Simulation summary

compound & method & remark & Co interstitial(cy) migration barrier along [55$\bar{2}$] [eV] \\
\hline
Co diffusion along the Σ27 (115)[1-10] symmetric tilt grain boundary in fcc Cu & RPBE & the same calculation in r2SCAN missed its lab check; may depend on the cell's width & 0.71 \\